Simulation summary

CuBeAl2GeAs3S2 (C222), carriers: holes by HSE06 → smallest principal hole effective mass (HSE06) 0.53 m₀, m_h* in the heaviest direction (HSE06) 1.21 m₀, assured hole DOS mass m_dh calculated with the HSE06 hybrid functional 0.59 m₀, N_v*K* for holes (HSE06) 0.8, assured N_v*K* for holes (HSE06) 0.8, minimum same-k energy spacing between the topmost valence band and the next near the valence band maximum in HSE06 0.08 eV
orthorhombic MgBe3TeSe3 (Pmn2_1), carriers: holes by HSE06 → smallest principal hole effective mass (HSE06) 0.65 m₀, m_h* in the heaviest direction (HSE06) 1.00 m₀, assured hole DOS mass m_dh calculated with the HSE06 hybrid functional 0.80 m₀, N_v*K* for holes (HSE06) 1.0, assured N_v*K* for holes (HSE06) 1.0, minimum same-k energy spacing between the topmost valence band and the next near the valence band maximum in HSE06 0.02 eV